First-principles data

Within HSE, Ca on Al's site next to Hf on Al's site in α-Al2O3 (R-3c) (charge +2, spin 1, about C1 symmetry, nucleus: O with 3 Al at 1.86 to 1.93 Å and 1 Ca at 2.14 Å, 2.14 Å from the atom with the most spin) is found to have a smallest-magnitude principal value of the ¹⁷O hyperfine tensor of 0.07 MHz, a ¹⁷O principal hyperfine coupling constant (middle by magnitude) of 0.27 MHz, a largest-magnitude principal value of the ¹⁷O hyperfine tensor of -98.9 MHz and a core contribution to the ¹⁷O Fermi contact term of 27.5 MHz.